Simulation summary

We ran rev-vdW-DF2 on an ordered monolayer of the aminosilane C14H16F17NSi (O-H* + R-SiMe2(NMe2) → O-SiMe2R* + HNMe2, R = 1H,1H,2H,2H-perfluorodecyl) on hydroxylated α-Al$_{2}$O$_{3}$(1$\bar{1}$02) with 4.1 terminal and 4.1 bridging OH per nm² (2.05 molecules per nm², 1 per cell) (remark: this kind of calculation missed its lab check) and found that its ML thickness (top atom of uncoated substrate to top atom of film, leaving out H) is 10.3 angstrom. When a 4-atom Re cluster on Cu(111) (unreacted with the surface) is calculated with RPBE (remark: the same calculation in r2SCAN+rVV10 missed its lab check), the total energy difference, heaped or upright configuration minus flat-lying configuration is 1.31 eV. We ran ωB97M-V//ωB97X-D3(BJ) on gaseous ScH(iPr) (name: hydrido(isopropyl)scandium) (remark: not checked against measurements; spin-contaminated) and found that its adiabatic electron affinity is 0.60 eV. When gaseous Ti(OEt) (name: ethoxotitanium) is calculated with G0W0@ωB97X-D3(BJ)//ωB97X-D3(BJ) (remark: not checked against measurements; a ground state's spin is unsure), the binding energy of occupied level 1 counted down from the HOMO, degenerate levels counted once is 6.5 eV, the binding energy of occupied level 2 counted down from the HOMO, degenerate levels counted once is 6.8 eV, the binding energy of occupied level 3 counted down from the HOMO, degenerate levels counted once is 10.1 eV, the binding energy of occupied level 4 counted down from the HOMO, degenerate levels counted once is 13.2 eV, the binding energy of occupied level 5 counted down from the HOMO, degenerate levels counted once is 14.0 eV and the binding energy of occupied level 6 counted down from the HOMO, degenerate levels counted once is 15.4 eV. We ran r2SCAN+rVV10 on pyridine adsorbed on β-Si3N4(0001) with 6.0 Si-H and 6.0 NH per nm² (coverage 0.67 per nm², intact) and found that its surface preparation energy (distortion to the adsorption geometry) is 0.01 eV, its E$_{def}$(adsorbate) is 0.00 eV, its interaction energy (E$_{int}$) of the distorted fragments, adsorbate and surface is -0.50 eV and its ΔE$_{c}$,nl on adsorption (nonlocal dispersion term) is -0.26 eV. When the reaction 1/2 S2(g) → S(surface) on initially bare W(110), after adsorbing 7.1 S per nm² (0.85 nm² cell) is calculated with RPBE//r2SCAN+rVV10 (remark: r2SCAN+rVV10 missed its lab check), the average ΔE of reaction over the coverage range from zero to the present coverage is -3.17 eV and the interval-averaged reaction energy (coverage from 4.7/nm² to the current coverage) is -2.83 eV. When the gas-phase dissociative ionization e⁻ + InMe3(OMe2) → InMe2(OMe2)⁺ + CH3 + 2 e⁻ is calculated with CCSD(T)//ωB97X-D3(BJ) (remark: not checked against measurements), the thermochemical threshold E$_{th}$(0 K) is 7.87 eV. We ran r2SCAN ΔSCF on r2SCAN+rVV10 geometries on a Cl atom (bonded to Ga of the surface) of reacted SiCl4 (split into Cl3Si (on As) and Cl (on Ga)) on In$_{0.5}$Ga$_{0.5}$As(110) (clean surface) (coverage 0.69 per nm²) (remark: not checked against measurements; the alloy is an ordered stand-in; other products may be lower) and found that its Cl 2p3/2 binding energy shift relative to Cl bonded to Si in gas-phase SiCl$_{4}$ is -3.94 eV, its Cl 2p3/2 BE shift, initial-state part (reference: Cl bonded to Si in gas-phase SiCl$_{4}$) is -1.71 eV and its core-hole screening part of the Cl 2p3/2 CLS relative to Cl bonded to Si in an isolated SiCl$_{4}$ molecule is -2.23 eV. We ran r2SCAN meta-GGA on a Ga vacancy with added H near the interface of pseudomorphic Al$_{0.25}$Ga$_{0.75}$N on GaN(0001) (4.2 Å into the Al0.25Ga0.75N from interface 1, the Ga face, (0001), of GaN against Al0.25Ga0.75N) (remark: one site in one model; this method missed its lab check) and found that its r(N-H) at charge -1 is 1.029 angstrom, its harmonic N–H stretching wavenumber in charge state -1 is 3301 cm^-1, its anharmonic N-H stretch LVM frequency, charge state -1 is 3128 cm^-1, its harmonic N–deuterium stretch wavenumber, q = -1 is 2412 cm^-1 and its N-D stretch frequency including anharmonicity, defect charge -1 is 2319 cm^-1. We ran transition-state theory on HSE06//r2SCAN+rVV10 with r2SCAN+rVV10's prefactor on Na/1T-PtS$_{2}$ monolayer (single adatom) (remark: the same calculation in r2SCAN+rVV10 missed its lab check on barriers; the program warned about an electronic state; may depend on the cell and k-mesh; only a scale, as the barrier is under 3 kT) and found that its single-path hopping rate in the most favourable direction at 100 °C is 1.5e+11 s⁻¹, its single-path hopping rate in the most favourable direction at 250 °C is 3.3e+11 s⁻¹ and its single-path hopping rate in the most favourable direction at 400 °C is 5.2e+11 s⁻¹. When a Ga atom (with a share of the trapped electrons; neighbours O at 1.92, 1.94 and 1.95 Å; nearest metal Ga at 2.68 Å; 1.64 Å from the defect) at an O vacancy (charge 0; the missing O was bonded to 3 Ga; nearest metals Ga at 1.5 Å, Ga at 1.6 Å, Ga at 2.6 Å, In at 3.1 Å and Ga at 3.4 Å) in In-Ga-O in the amorphous phase (In:Ga at. ratio 1:2) is calculated with LAK ΔSCF on r2SCAN geometries (remark: not checked against measurements; a learned potential made the glass), the Ga 2p XPS binding energy shift vs. the mean over Ga atoms in the defect-free film is -0.69 eV. When the point defect Cr$_{\mathrm{Hf}}$ in hafnium zirconate (HfZrO$_{4}$) (No. 7) (polar orthorhombic phase, Hf and Zr in alternate (001) planes, charge 0, spin 1, about C1 symmetry, nucleus: Cr with 6 O at 1.79 to 2.15 Å, part of the defect and with the most spin) is calculated with PBEsol on HSE06 geometries (remark: not checked against measurements), the eQV_zz/h at the ⁵³Cr nucleus is 22.0 MHz. When O$_{\mathrm{i}}$ migration in hexagonal zirconium boride (ZrB$_{2}$) (No. 191) (in the fastest direction, within the (001) plane, under 1 bar of O2, as if the solution stayed dilute and no compound formed) is calculated with PBEsol + harmonic transition-state theory on rescaled r2SCAN geometries and vibrations (remark: not checked against measurements), the log10 P (permeability in atoms/m/s, T = 100 °C) is -14.9, the log10 P (permeability in atoms/m/s, T = 400 °C) is -0.4 and the log10 P (permeability in atoms/m/s, T = 800 °C) is 6.4. We ran r2SCAN+rVV10//rev-vdW-DF2 on the reaction HCOOH* → CHOH* + O* on Mo(110) precovered with 2.7 CH2CHCH2 per nm² (1.12 nm² cell) (remark: the same calculation in rev-vdW-DF2 missed its lab check on clean surfaces' barriers; an adsorbed state may be short-lived) and found that its reverse E$_{a}$ relative to isolated adsorbed products is 1.73 eV. We ran r2SCAN with a full core hole on an O atom (neighbours Ga at 1.86 Å (which has 5 O), Ga at 1.90 Å (4 O), In at 2.12 Å (6 O)) in amorphous In-Ga-Zn oxide (In:Ga:Zn = 2:3:1) (defect-free, quenched sample 6, 1 eV broadening, energy scale calibrated to ZnO's measured peak) (remark: not checked against measurements; a learned potential made the glass) and found that its absolute height of the 1st of 3 peaks in the oxygen K-edge absorption spectrum is 1.31 Mb, its O K-edge absorption cross section at the 2nd of 3 peaks is 0.70 Mb and its O K-edge NEXAFS cross section at the 3rd of 3 maxima is 0.72 Mb. We ran HSE06 hybrid DFT on Ag on B's site in zinc-blende BP (F-43m) and found that its E$_{ZPL}$ (hole capture, initial charge -1) is 1.06 eV, its E$_{rel}$ (h⁺ capture at q = -1) is 0.10 eV, its ⟨ħω⟩ (h⁺ capture, initial q = -1) is 81 meV, its lower bound to the Huang-Rhys S factor for hole capture at a centre in charge state -1 is 1.3, its classical barrier ΔE$_{b}$ for non-radiative hole capture in the -1 charge state is 2.20 eV and its emission maximum assuming radiative hole capture by a center of charge -1 is 0.95 eV. We ran r2SCAN+rVV10 on lutetium-doped HfO$_{2}$, antipolar orthorhombic phase (Pbca), 6.25% of cation sites doped, 1.56% of oxygen sites vacant as compensation (clamped to the polar phase's (111) plane at -2% biaxial strain, in its own lowest orientation, one quasi-random Hf30Lu2O63 cell) and found that its V per cation is 32.44 Å3 and its in-plane film stress, averaged over the two in-plane directions (tensile > 0) is -8.3 GPa. When a bilayer of GaSe-type GaInS2 (S-In-Ga-S from the bottom) on SnSe2 midway between AbC AbbA and AbC BccB stacking (sites lettered from the bottom, anions in capitals, strained to a common lattice) is calculated with optB86b-vdW (remark: not checked against measurements), the change in electrostatic potential from the bottom vacuum to the top vacuum is 277.7 mV. When Sc on Si's site next to Si on C's site in 4H-SiC (P63mc) (in its lowest form at each charge) is calculated with HSE06 hybrid DFT (remark: not checked against measurements), the charge-state +3 relaxation volume, Fermi level pinned to the valence band edge is 10.6 Å3, the relaxation volume in charge state +3 with the Fermi level at the conduction band minimum is 11.7 Å3, the strain derivative of the defect formation energy, dE_f/dε, for biaxial tension in the (001) plane, q = +3, E$_{F}$ at the VBM is -238 meV/%, the strain derivative of the defect formation energy for uniaxial stress along [100] (tensile strain positive), charge state +3, E$_{F}$ at the VBM, minimum over defect orientations is -157 meV/% and the maximum strain derivative of the defect formation energy over orientations, uniaxial tension along [100], charge state +3, Fermi level at the VBM is 31 meV/%. When N replacing As at the coherent twin interface with (111) twin plane in cubic boron monoarsenide (BAs) (No. 216) (a rotation twin, charge 0) is calculated with PBEsol on rescaled r2SCAN geometries (VASP) (remark: not checked against measurements), the E$_{seg}$ at the site nearest the fault plane, negative for binding is 0.085 eV and the E$_{seg}$ at the most stable site near the fault, negative for binding is 0.003 eV. When wurtzite CaO with 2 Zn for Ca in 16 formula units (one quasi-random cell, stress-free, space group Pm) is calculated with r2SCAN+rVV10 (remark: not checked against measurements; the wurtzite cell's phonons weren't tested), the mean bond distance around Ca is 2.304 angstrom, the effective coordination number of Ca is 4.9, the mean bond distance around Zn is 2.071 angstrom and the effective coordination number of Zn is 3.9. We ran DFT (PBEsol) on K migration by the interstitial mechanism in anatase TiO2 (I41/amd) (path: the lowest for long-range travel, charge +1) (remark: not checked against measurements) and found that its barrier height for migration is 0.77 eV, its pressure derivative of the migration barrier, dE_m/dP is 2.7 Å3, its dE_m/dε for in-plane biaxial strain, (001) plane (ε > 0 in tension) is -94 meV/%, its lower limit over orientations of the slope of hopping barrier versus tensile strain, uniaxial loading along [100] is -193 meV/% and its maximum strain derivative of the migration barrier over orientations, uniaxial stress along [100] (tensile strain positive) is 116 meV/%. We ran a collision-limit estimate on ωB97M(2)//PBE0-D3(BJ) on the gas-phase reaction AuMe3(NCMe) → AuMe3 + MeCN (NCMe: acetonitrile) (remark: not checked against measurements) and found that its log₁₀ of the upper-bound high-pressure-limit rate coefficient in s⁻¹ at 200 °C is 7.7, its log₁₀ of the upper-bound high-pressure-limit rate coefficient in s⁻¹ at 300 °C is 9.5 and its log₁₀ of the upper-bound high-pressure-limit rate coefficient in s⁻¹ at 400 °C is 10.7. We ran r2SCAN with a full core hole on an O atom (neighbours Ga at 1.87 Å (which has 4 O), Zn at 2.09 Å (4 O), In at 2.15 Å (5 O), In at 2.27 Å (6 O); 2.25 Å from the defect) at an O vacancy (charge +2; the missing O was bonded to 2 In, 1 Ga and 1 Zn; nearest metals In at 2.0 Å, Zn at 2.1 Å, Ga at 2.3 Å, In at 2.8 Å and In at 2.8 Å) in amorphous InGaZnO4 (cooled at 3 K/ps) (remark: such values missed their lab check; a learned potential made the glass; includes a lasting rearrangement of the glass) and found that its oxygen K-edge absorption threshold shift ΔE relative to the same atom in the absence of the defect is 0.41 eV and its O K-edge XANES centroid shift (same atom, with defect minus without) is -0.21 eV. When the reaction Ge-H* + SiH2Cl2 → Ge-Cl* + SiH3Cl (ligand's swap with surface hydrogen) on Ge(100)-(2×1):H, one H per surface dimer atom (1.28 nm² cell) is calculated with RPBE//r2SCAN+rVV10 (remark: not checked against measurements), the E$_{ads}$ of the unreacted molecule (negative = bound) is 0.26 eV, the net reaction energy including product desorption, from separated reactants to separated products is 0.16 eV, the pre-desorption reaction energy, from separated reactants to adsorbed products is 0.30 eV and the desorption energy of the gas-phase product is -0.14 eV. When a Si dangling bond (backed by three Si) with added H near the interface of HfO2/SiO2 on Si(001) (0.6 Å into the Si from interface 1, the upper (001) face of Si against SiO2) is calculated with HSE06 hybrid DFT (remark: one site in one model; shallow levels aren't counted; a lower structure may be missing), the charge state of lowest formation energy over the whole Si band gap is 0.00 e. We ran HSE06 on r2SCAN geometries on a Zn atom (bonded to 4 O; 3.81 Å from the defect) at interstitial H (charge -1; as a hydroxyl; nearest metals Zn at 2.4 Å, Zn at 2.5 Å, Ga at 2.9 Å, Ga at 3.2 Å and In at 3.3 Å) in amorphous InGaZnO_x (In/Ga/Zn molar ratio 3/1/2) (remark: such values missed their lab check; a learned potential made the glass; it may ionize in a larger cell; metals trap two of the electrons, and in HSE06 such forms are almost never as stable as charge +1; includes a lasting rearrangement of the glass) and found that its ⁶⁷Zn C_Q is 14.1 MHz. We ran binary-encounter-Bethe (BEB) theory on G0W0 levels//ωB97X-D3(BJ) on gaseous SiF2(NiPr2) (name: (diisopropylamido)difluorosilicon) (remark: not checked against measurements) and found that its total electron impact ionisation cross-section at 10 eV is 0.231 Å², its total electron impact ionisation cross-section at 12 eV is 0.671 Å², its total electron impact ionisation cross-section at 15 eV is 2.38 Å², its total electron impact ionisation cross-section at 20 eV is 7.33 Å², its total electron impact ionisation cross-section at 30 eV is 15.2 Å² and its total electron impact ionisation cross-section at 50 eV is 22.1 Å². We ran r2SCAN+rVV10 on zinc blende AlN with Ti on 2.08% of the cation sites and C on 2.08% of the anion sites (stress-free, one quasi-random Al47TiCN47 cell) (remark: not checked against measurements) and found that its lattice parameter a is 4.374 angstrom. We ran HSE06 hybrid DFT on H_O (one H on an O site) in amorphous Ga-Sn-Zn oxide with Ga:Sn:Zn = 1:2:4 (remark: a learned potential made the glass; not checked against measurements; the RPA puts such levels lower in energy; some of its traps are shallow in r2SCAN, and may ionise in a larger cell; at some sites another trap is over 1 eV lower) and found that its standard deviation of the (+1/-1) charge transition level over sites is 0.23 eV and its standard deviation of the (+1/-1) charge transition level over sites, after any downhill hop in each charge state is 0.28 eV. We ran optB86b-vdW on r2SCAN geometries on gallium diffusing by the vacancy mechanism in cubic gold dialuminide (AuAl$_{2}$) (No. 225) (on Al's site, paired with a vacancy of Al) (remark: the same calculation in r2SCAN missed its lab check) and found that its Q at fixed vacancy concentration is 0.83 eV. We ran r2SCAN on HSE06 geometries on the Ge$_{\mathrm{Zr}}$–Ta$_{\mathrm{Zr}}$ complex in monoclinic zirconium oxide (charge 0, spin 1/2, about C1 symmetry, nucleus: O with 1 Ge at 1.84 Å and 2 Zr at 2.12 to 2.16 Å, 1.84 Å from the atom with the most spin) (remark: this charge is never the stable one; in a test radical the isotropic part was over 25% off the all-electron value) and found that its a$_{iso}$(¹⁷O) is -66.5 MHz and its ¹⁷O anisotropic HFCC A$_{aniso}$ (A∥ = A$_{iso}$ + 2A_aniso) is -13.1 MHz.